Computed values

We ran GGA-PBEsol on the band of the symmetric Si-C stretch of CH3 bonded to Si (mixed with the symmetric Si-O stretch of O bonded to two Si; one mode per cell) at the reacting site before the step O-SiMe3* + ZrCp(NMe2)3 → O-Zr(C5H5)(NMe2)2* + SiMe3(NMe2) (earlier: SiMe3(NMe2) binds at O-H and loses NMe2 as HNMe2) on SiO2(101) (α-cristobalite, 4.9 single silanols/nm²) (slab model with a cell area of 1.6 nm²) (remark: such values missed their lab check in r2SCAN+rVV10; less sure, as it couples to atoms that were held) and found that its wave number (harmonic) is 586 1/cm. When wz-CdSe (P6_3mc) with 1.39% I substitution on the Se sublattice, 2.4×10²⁰ cm⁻³ (periodic dopant array, charge state q = 0, cell fixed to the undoped r2SCAN+rVV10 lattice, no SOC) is calculated with r²SCAN (remark: not checked against measurements), the ΔE_VBM (doped minus undoped, host cores aligned) is -0.018 eV, the unfolded spectral weight of the valence band maximum is 99 %, the projection of the VBM state onto I is 0.2 %, the CBM shift upon doping, with host-core alignment is -0.013 eV, the remaining spectral weight at the bottom of the conduction band is 100 % and the proportion of the CBM wavefunction residing on I is 0.4 %. We ran LAK on r2SCAN geometries on a Zn atom (with a share of the trapped electrons; neighbours O at 1.97, 2.00 and 2.03 Å; nearest metal Ga at 2.37 Å; 2.61 Å from the defect) at interstitial H (charge -1; as a hydroxyl; nearest metals Zn at 2.4 Å, Zn at 2.5 Å, Zn at 2.6 Å, Zn at 2.6 Å and Ga at 3.2 Å) in amorphous Ga-Zn oxide (Ga:Zn = 1:2) (remark: such values missed their lab check; a learned potential made the glass; metals trap two of the electrons, and in HSE06 such forms are almost never as stable as charge +1; includes a lasting rearrangement of the glass) and found that its ⁶⁷Zn NQCC (C_Q) is 15.8 MHz and its quadrupole asymmetry parameter η is 0.69. When SiCl4(ads) on (Co,Si)-terminated CoSi(100) (Si precoverage = 13.7 atoms/nm²) (periodic surface cell of 1.17 square nanometres) is calculated with optB88-vdW//rev-vdW-DF2 (remark: the same calculation in rev-vdW-DF2 missed its lab check on clean surfaces), the surface binding energy of the adsorbate, Eb (negative if bound) is -0.55 eV. We ran LAK on r2SCAN geometries on an O atom (bonded to 1 In and 2 Ga at 1.87 to 2.17 Å) in In-Ga-Zn oxide (amorphous, 2:3:1 metal atomic ratio) (quenched sample no. 4, free of defects) (remark: such values missed their lab check; a learned potential made the glass) and found that its ¹⁷O quadrupolar coupling constant C_Q is 4.17 MHz. We ran harmonic transition-state theory on rev-vdW-DF2 on the loss of one H atom from adsorbed CH2CHCCH to the Si/Ti-terminated Ti5Si3(0001) surface, leaving CH2CHCC* and H* (remark: this method missed its lab check on barriers; the program warned about an electronic state) and found that its decadic logarithm of the forward rate coefficient in s⁻¹ at 200 °C is -0.4, its decadic logarithm of the forward rate coefficient in s⁻¹ at 300 °C is 2.0, its decadic logarithm of the forward rate coefficient in s⁻¹ at 400 °C is 3.7, its log10 of the reverse rate constant in s⁻¹ at 300 °C, per site at unit coverages is -2.5 and its log10 of the reactive uptake coefficient per gas-surface collision at T = 300 °C is 0.0. We ran r2SCAN+rVV10//rev-vdW-DF2 on BH2* on Ru(10-15) bearing 2.4 pre-adsorbed N,N′-dimethylacetamidinate (Me-amd) ligands per nm² (1.69 nm² cell, Me-amd: N,N'-dimethylacetamidinate) (remark: the same calculation in rev-vdW-DF2 missed its lab check on clean surfaces) and found that its energy of formation from BH3(g) and H2(g) is -2.68 eV. We ran r2SCAN on r2SCAN+rVV10 geometries on a C atom (in C6H14O3V; bonded to H, O and 2 C; one of 2 alike) of the adsorbed product of the step Si-H* + VO(OiPr)3 → Si-VO(OiPr)2* + iPrOH on Si(100)-(2×1), with one H on each dimer atom (coverage 0.85 per nm²) (remark: the product may have lower forms) and found that its initial-state Bader charge of C (no core hole) is 0.55 e, its QTAIM charge of C in the presence of the core hole, including the hole's charge is -0.56 e and its Bader electrons gained by the adsorbate upon core-hole creation (overestimates the charge transfer) is 0.23. When an O atom (bonded to 1 In and 2 Zn; 2.23 Å from the defect) at interstitial H (charge -1; as a hydroxyl; nearest metals Ga at 2.4 Å, Ga at 2.7 Å, Ga at 2.7 Å, Zn at 2.7 Å and Zn at 2.7 Å) in In-Ga-Zn oxide (amorphous, 1:3:2 metal atomic ratio) is calculated with LAK on r2SCAN geometries (remark: such values missed their lab check; a learned potential made the glass; metals trap two of the electrons, and in HSE06 such forms are almost never as stable as charge +1; includes a lasting rearrangement of the glass), the ¹⁷O quadrupolar coupling constant C_Q is -2.27 MHz. We ran ωB97M-V/SMD//B3LYP-D4 on the first transition state in the aqueous cleavage of the Si-O bond of SiH3-OH by water (3 further explicit waters, in pure water, associative path; at this point: Si-O forms and 2 H transfers) and found that its WBI of the Si–O bond to the leaving group is 0.49, its IAO net charge q(Si) of the central atom is 1.02 e, its net atomic charge of the leaving O from IAO population analysis is -0.92 e and its WBI of the forming Si–O bond is 0.47. When Ti_i in alpha-germanium (at the measured lattice, charge +2, spin 1, about C3v symmetry, nucleus: Ge with 4 Ge at 2.44 to 2.45 Å, 6.18 Å from the atom with the most spin, mean of 3 alike) is calculated with PBEsol on HSE06 geometries (remark: the isotropic part lacks core polarization), the ⁷³Ge Fermi contact hyperfine interaction is -2.42 MHz and the ⁷³Ge anisotropic hf coupling A_aniso (A∥ = A_iso + 2A_aniso) is -0.11 MHz. When on-surface decomposition of Al(CH3CH(CH2)CH3)2(CH2CHCH2)* to Al(CH3CH(CH2)CH3)(CH2CHCH2)* and CH3CH(CH2)CH3* on the Ni2Al3(10-11) face in its Al termination is calculated with harmonic transition-state theory on RPBE//rev-vdW-DF2 (remark: the barrier may be too low, as DFT didn't follow the whole path), the decadic logarithm of the forward rate coefficient in s⁻¹ at 200 °C is 8.6, the decadic logarithm of the forward rate coefficient in s⁻¹ at 300 °C is 9.2, the decadic logarithm of the forward rate coefficient in s⁻¹ at 400 °C is 9.7, the log10 of the reverse rate constant in s⁻¹ at 300 °C, per site at unit coverages is 2.6 and the log10 of the reactive uptake coefficient per gas-surface collision at T = 300 °C is -3.3. When the water-solvated [Cu(NO3)(OH)(H2O)4] complex (octahedral, doublet, ligand bound by 1 O; ligand, in any protonation state: nitrate) is calculated with ωB97M-V/SMD//B3LYP-D4 with no outer waters, the energy of the highest occupied molecular orbital is -10.040 eV, the ε_LUMO (orbital may be diffuse) is -0.315 eV, the solvation free energy (continuum model) is -142.9 kJ mol⁻¹ and the molecular electric dipole moment is 7.46 D. When an O atom (bonded to 1 In and 2 Ga; 3.71 Å from the defect) at interstitial H (charge +1; as a hydroxyl; nearest metals In at 2.5 Å, In at 2.6 Å, Ga at 2.9 Å, In at 3.2 Å and In at 3.5 Å) in amorphous InGaZnO4 of low density (5.53 g/cm³) is calculated with r²SCAN (remark: not checked against measurements; a learned potential made the glass; without the cell's charged background, about 0.2 eV higher per unit of positive charge; with the core hole its sign may differ), the initial-state O 1s core-level binding energy shift relative to the O average in the defect-free film is 0.36 eV and the O 1s binding energy shift in the initial-state approximation, relative to the same atom without the defect is -0.04 eV. When a near-interface O vacancy with added NH, for a-La2O3 on a-SiO2 (a-La2O3 side of interface 1, d = 1.8 Å) is calculated with TASK (remark: one site in one model; a metastable level in HSE06; the glass itself may hold the carrier; the passivant doesn't stay bonded at the defect; includes a wider rearrangement of the stack; an unsure charge correction; the same calculation in HSE06 missed its lab check), the +5/+4 CTL referenced to the VBM of amorphous La2O3 is 0.35 eV. When Si_P in zinc-blende gallium phosphide (F-43m) (charge 0, spin 1/2, about Cs symmetry, nucleus: P with 4 Ga at 2.36 to 2.39 Å, 3.82 Å from the atom with the most spin, mean of 2 alike) is calculated with DD-PBE0 on HSE06 geometries (remark: probably depends on the cell's size; sensitive to the k-mesh), the Voronoi atomic spin population ρ is 0.047 electrons. We ran r2SCAN ΔSCF on Li on Ga's site next to P on N's site in wurtzite GaN (P63mc) (charge -2, atom: P with 3 Ga at 2.19 Å and 1 Li at 2.23 Å, part of the defect) (remark: such values missed their lab check, which had only other elements) and found that its P 2p binding energy minus that of phosphorus substituting for gallium in charge state +2 is -7.59 eV, its initial-state term of ΔEB(P 2p) (reference: P on the Ga site, defect charge +2) is -7.13 eV and its final-state screening term in ΔEB(P 2p) relative to P_Ga(q = +2) is -0.46 eV. We ran G0W0@ωB97X-D3(BJ)//ωB97X-D3(BJ) on gaseous Co(iPr-amd) (name: (N,N'-diisopropylacetamidinato)cobalt) (remark: not checked against measurements) and found that its vertical ionization energy from occupied level 25 (counted from the HOMO, degenerate levels as one) is 15.6 eV, its vertical ionization energy from occupied level 26 (counted from the HOMO, degenerate levels as one) is 16.4 eV, its vertical ionization energy from occupied level 27 (counted from the HOMO, degenerate levels as one) is 17.0 eV, its vertical ionization energy from occupied level 28 (counted from the HOMO, degenerate levels as one) is 18.4 eV, its vertical ionization energy from occupied level 29 (counted from the HOMO, degenerate levels as one) is 19.8 eV and its vertical ionization energy from occupied level 30 (counted from the HOMO, degenerate levels as one) is 22.0 eV. When a shorted metal-ferroelectric-metal structure of Pca2_1 Hf0.5Zr0.5O2(001) with Ta-terminated TaC(111) as top and bottom electrodes (thickness: 8 cation planes, alloy: ordered, electrodes: TaC (B1) strained to the film, model: abrupt single-domain, P reference: cubic fluorite) is calculated with PBEsol with a finer k-mesh on r2SCAN+rVV10 geometries (remark: the same calculation in r2SCAN+rVV10 missed its lab check; includes any change in the interface's bonding), the change in electron barrier height on polarisation reversal (pointing away from the electrode minus towards it) is -0.71 eV. We ran rev-vdW-DF2 on the band of the O-H stretch of hydrogen-bonded OH bonded to two Al (3 modes per cell) at the reacting site after the step O-H* + SiCl4 → O-SiCl3* + HCl on hydroxylated α-Al2O3(0001) surface with 15.3 bridging OH groups per nm² (slab model with a cell area of 1.4 nm²) (remark: such values missed their lab check in r2SCAN+rVV10; the product may have lower forms) and found that its harmonic vibrational frequency (intensity-weighted average) is 3650 1/cm. We ran r2SCAN+rVV10 on the reaction O-H* + O-SiH2(NEt2)* → (O)2SiH2* + HNEt2 (later ligand exchange; following O-H* + SiH2(NEt2)2 → O-SiH2(NEt2)* + HNEt2; the grafted Si is bonded to one O of the surface) on monoclinic HfO2(-111) hydroxylated to 2.3 terminal OH/nm² and 2.3 bridging OH/nm² (computational cell spanning 1.31 nm^2) (remark: this method missed its lab check on barriers; other bonds change too) and found that its activation energy Ea is 0.72 eV and its back-reaction barrier from the surface-bound products is 0.22 eV. We ran r²SCAN on an O atom (bonded to 3 In; 2.47 Å from the defect) at an O vacancy holding two H (charge 0; as two H on metals; the missing O was bonded to 1 In, 2 Ga and 1 Zn; nearest metals Ga at 1.7 Å, Zn at 1.8 Å, In at 2.2 Å, Ga at 3.1 Å and In at 3.7 Å) in amorphous In-Ga-Zn oxide (In:Ga:Zn = 2:1:1) (remark: not checked against measurements; a learned potential made the glass; with the core hole its sign may differ) and found that its initial-state O 1s core-level binding energy shift relative to the O average in the defect-free film is -0.53 eV and its O 1s binding energy shift in the initial-state approximation, relative to the same atom without the defect is -0.43 eV. We ran PBEsol on HSE06 geometries on the Ga_Hf–N_O complex in ordered Hf0.5Zr0.5O2 (Pc) (polar orthorhombic phase, Hf and Zr in alternate (001) planes, charge -1, spin 1/2, on the O site with 2 Hf and 1 Zr at a mean 2.11 Å, about C1 symmetry, nucleus: O with 2 Zr at 2.05 to 2.15 Å and 1 Hf at 2.13 Å, 2.86 Å from the atom with the most spin) (remark: this charge is never the stable one) and found that its ¹⁷O isotropic hyperfine coupling constant is -7.76 MHz, its ¹⁷O dipolar hyperfine coupling T (A∥ = a_iso + 2T) is -4.28 MHz, its e²qQ/h for ¹⁷O is 1.62 MHz and its Voronoi atomic spin population ρ is 0.026 electrons. When an anatase TiO2 supercell of 16 formula units containing 4 Sb substituted for Ti and 1 Ti vacancy (stress-free P1 cell, most stable atomic arrangement found, axes from the ideal anatase lattice (a ≤ b), evaluated for a single domain at 0 K with strain clamped) is calculated with GGA-PBEsol (remark: the same calculation in r2SCAN+rVV10 missed its lab check), the b-axis relative permittivity between −1 and +1 MV/cm is 41.1, the P_ind along b (E = 1 MV/cm, stiffer sense) is 3.48 μC/cm², the stored energy density U under an electric field of 1 MV/cm in the less polarizable sense along b is 1.71 J/cm³, the induced polarization along b at 1 MV/cm for the field polarity with the larger response is 3.62 μC/cm² and the stored energy density at 1 MV/cm along the b axis for the softer field polarity is 1.80 J/cm³. We ran r2SCAN with semicore states on an O atom (bonded to 3 In and 1 Zn at 2.10 to 2.22 Å) in In-Zn-O in the amorphous phase (In:Zn at. ratio 2:1) (quenched sample no. 3, free of defects) (remark: such values missed their lab check; a learned potential made the glass) and found that its ¹⁷O quadrupolar coupling constant C_Q is -2.34 MHz. We ran PBEsol ΔSCF on HSE06 geometries on a Si atom (bonded to 4 O at 1.58 to 1.80 Å; 2.6 Å from the defect's centre; 3.8 Å into the amorphous SiO2 from the interface) at an O vacancy (charge +2; 5.4 Å into the amorphous SiO2 from the interface) in a stack of SiO2 on (1-100) 4H-SiC (remark: atoms' shifts narrowly missed their lab check; one small model of the interface; a final state kept from drawing electrons into an empty level; the frozen core made Si's shifts 12% too large in test molecules) and found that its Si 2p binding energy shift with respect to the same atom without the defect is 2.14 eV, its initial-state part of the defect-induced Si 2p BE shift (same atom, with vs. without the defect) is 2.31 eV and its final-state term of ΔEB(Si 2p) relative to the same atom in the defect-free model is -0.17 eV. We ran PBE0-D3(BJ)/SMD//B3LYP-D4 on Sc–O bond cleavage in Sc(OH)2(H2O)-OSc(OH)2(H2O) (a cluster model of Sc2O3) by H3PO4 in aqueous solution (plus 3 explicit H2O, etchant conc. 1 M, route beginning with attachment of the incoming group to the metal) (remark: this method missed its lab check; the metal has fewer neighbors than in many solids, so may react far more easily than its film; the metal may hold too few waters; ωB97M-V's barriers on metals are below measured ones; forms with a further bridge, which can be much lower, were left out) and found that its Δ‡G at 25 °C (greatest increase from the reactants or any preceding local minimum, counting those off the path) is 47.8 kJ mol⁻¹. When the reaction Cu(acac)2* → Cu(acac)* + acac* on Al-terminated θ-CuAl2(001) precovered with 2.7 CH3CH(CH2)CH3 per nm² (1.83 nm² cell, acac: acetylacetonate) is calculated with harmonic transition-state theory on rev-vdW-DF2 (remark: this method missed its lab check on clean surfaces' barriers; the surface itself rearranges; the layer rearranges into a higher form than its reference, and a lower one may exist; the search may have missed a lower arrangement of the layer; may be too fast, as any rise to the separated fragments isn't counted), the log10(sr) at 300 °C, with sr the reactive sticking coefficient without blocking by the layer is 0.0. When Mn at the Σ9 (221)[1-10] symmetric tilt grain boundary in fcc Rh (substituting for Rh, 1.15 solute atoms per nm²) is calculated with LDA + Landauer transport (remark: the same calculation in r2SCAN missed its lab check on pure metals' clean boundaries; what a magnetic solute adds depends strongly on the functional; may not be converged), the spin-up specific resistance is 0.825 fΩ m² and the spin-down channel area-specific resistance is 0.912 fΩ m². When an In atom (neighbours O at 2.07, 2.09, 2.12, 2.27 and 2.28 Å; nearest metal Ga at 2.97 Å; 3.85 Å from the defect) at an O vacancy holding one H (charge 0; as H on metal; the missing O was bonded to 1 In and 2 Ga; nearest metals Ga at 1.7 Å, In at 2.2 Å, Ga at 2.9 Å, Ga at 3.2 Å and Ga at 3.6 Å) in amorphous In-Ga-Zn oxide (In:Ga:Zn = 1:4:1) is calculated with r²SCAN (remark: not checked against measurements; a learned potential made the glass; it may ionize in a larger cell; this method's Ga and In couplings were 30 to 70% too small in two measured radicals; the isotropic part lacks core polarization; this form is never the stable one in HSE06), the A_iso(¹¹⁵In) is 120 MHz, the smallest-magnitude principal value of the ¹¹⁵In hyperfine tensor is 120 MHz, the principal value of A(¹¹⁵In) with the second-largest magnitude is 120 MHz and the strongest principal hyperfine coupling to the indium-115 nucleus is 120 MHz. We ran rev-vdW-DF2//r2SCAN+rVV10 on the reaction Te(C2H5)2(g) → TeC2H5* + C2H5* (dissociative adsorption; TeC2H5 goes to the Sb atom and C2H5 to the Ga atom) at two bonded surface atoms (bare Ga and bare Sb) on clean GaSb (110) (1.58 nm² simulation cell) (remark: not checked against measurements) and found that its E_ads before reaction (negative = bound) is -1.19 eV, its energy change on going from the separated reactants to the product is -0.56 eV and its reaction energy ΔE, separated reactants → product, at the most favorable site found is -1.28 eV. We ran LAK ΔSCF on r2SCAN geometries on an O atom (neighbours Ga at 1.80 Å (which has 4 O), In at 2.15 Å (6 O), In at 2.22 Å (6 O); 2.6 Å from the defect) at an O vacancy (charge 0; the missing O was bonded to 1 In, 2 Ga and 1 Zn; nearest metals Ga at 1.8 Å, In at 1.8 Å, Zn at 2.5 Å, Ga at 2.5 Å and Ga at 3.5 Å) in In-Ga-Zn oxide (amorphous, 3:2:1 metal atomic ratio) (remark: not checked against measurements; a learned potential made the glass) and found that its O 1s binding energy relative to the average for oxygen in the defect-free film is 0.41 eV.